{"formula": "the reactant complex of the gas-phase protolysis TaBr5 + H2O2 → Ta(OOH)Br4 + HBr", "case": "singlet", "xc": "ωB97X-D3(BJ)", "ΔS with respect to the free reactants at 298 K and 1 bar [J/(mol K)]": -154.2, "net charge of the first reactant fragment from Hirshfeld population analysis [e]": -0.14}
{"formula": "product complex of the gas-phase protolysis Pt(CH3)3Cp + HCOOH → Pt(HCOO)(CH3)3 + CpH", "case": "total electron spin 0", "xc": "ωB97X-D3(BJ)", "ΔS with respect to the free reactants at 298 K and 1 bar [J/(mol K)]": -185.3, "net charge of the first reactant fragment from Hirshfeld population analysis [e]": 0.32}
{"formula": "the product complex of the gas-phase silylation Ru(CH2CHCH2)2(cod) + Si2H6 → Ru(CH2CHCH2)(SiH3)(cod) + SiH3CH2CHCH2", "case": "singlet; cod: 1,5-cyclooctadiene", "xc": "ωB97X-D3(BJ)", "ΔS with respect to the free reactants at 298 K and 1 bar [J/(mol K)]": -168.5, "C···Si separation in the shorter of the additional bonds joining the reactants [angstrom]": 2.64, "bond order (Mayer) of the shorter extra carbon–silicon bond joining the two reactants": 0.20, "C···Si separation in the longer of the additional bonds joining the reactants [angstrom]": 2.69, "C–Si Mayer bond order (longer extra bond linking the reactants)": 0.14, "net charge of the first reactant fragment from Hirshfeld population analysis [e]": 0.12}
{"formula": "product complex of the gas-phase protolysis Ru(Me-amd)2(CO)2 + H2O2 → Ru(Me-amd)(OOH)(CO)2 + HMe-amd", "case": "singlet; HMe-amd: N,N'-dimethylacetamidine, Me-amd: N,N'-dimethylacetamidinate", "xc": "ωB97X-D3(BJ)", "ΔS with respect to the free reactants at 298 K and 1 bar [J/(mol K)]": -187.2, "net charge of the first reactant fragment from Hirshfeld population analysis [e]": 0.22}
{"formula": "reactant complex of the gas-phase oxidative addition Cu(acac) + CH3CH2I → Cu(C2H5)(acac)I", "case": "singlet; acac: acetylacetonate", "xc": "ωB97X-D3(BJ)", "ΔS with respect to the free reactants at 298 K and 1 bar [J/(mol K)]": -152.1, "net charge of the first reactant fragment from Hirshfeld population analysis [e]": -0.17}
{"formula": "reactant complex of the gas-phase ligand exchange Ru(acac)2(CO)2 + Al(CH3)3 → Ru(acac)(CH3)(CO)2 + Al(acac)(CH3)2", "case": "singlet; acac: acetylacetonate", "xc": "ωB97X-D3(BJ)", "ΔS with respect to the free reactants at 298 K and 1 bar [J/(mol K)]": -205.7, "net charge of the first reactant fragment from Hirshfeld population analysis [e]": 0.37}
{"formula": "reactant complex of the gas-phase protolysis Al(CH3CH(CH3)O)(CH3)2 + CH3C(O)OH → Al(CH3CH(CH3)O)(CH3C(O)O)(CH3) + CH4", "case": "total electron spin 0", "xc": "ωB97X-D3(BJ)", "ΔS with respect to the free reactants at 298 K and 1 bar [J/(mol K)]": -194.5, "net charge of the first reactant fragment from Hirshfeld population analysis [e]": -0.25}
{"formula": "reactant complex of the gas-phase reaction HfCp2Cl2 + cyclo[OSiH2OSiH2] → Hf(OSiH2OSiH2(cyclo[CHCHCHCHCH]))CpCl2", "case": "singlet; second reactant: a molecular model of a siloxane ring of two Si; surface modeled: silica", "xc": "ωB97X-D3(BJ)", "ΔS with respect to the free reactants at 298 K and 1 bar [J/(mol K)]": -173.6, "Cl···Si separation in the additional bonding contact between the reactants [angstrom]": 2.74, "Mayer bond order (MBO) of the additional Cl–Si bond linking the reactants": 0.26, "net charge of the first reactant fragment from Hirshfeld population analysis [e]": 0.10}
{"formula": "complex of WH4F2 with SiH3F formed when WH3F3 and SiH4 exchange ligands in the gas phase", "case": "total electron spin 0", "xc": "ωB97X-D3(BJ)", "ΔS with respect to the free reactants at 298 K and 1 bar [J/(mol K)]": -133.3, "net charge of the first reactant fragment from Hirshfeld population analysis [e]": -0.11}
{"formula": "reactant complex of the gas-phase abstraction Sc(Me-amd)Cp2 + H → Sc(CH3NC(CH2)NCH3)Cp2 + H2", "case": "doublet; Me-amd: N,N'-dimethylacetamidinate", "xc": "ωB97X-D3(BJ)", "ΔS with respect to the free reactants at 298 K and 1 bar [J/(mol K)]": -61.6, "net charge of the first reactant fragment from Hirshfeld population analysis [e]": -0.01, "integrated spin density on the atoms of reactant 1": 0.01}